First-principles data

With r2SCAN+U, we obtain for monoclinic FeSbO3 (#14) a volume of 13.2 Å³/atom.
Calculations on tetragonal LiCu4Mg10In5Te20 (#82) with r2SCAN+rVV10 yield a volume of 31.9 Å³/atom.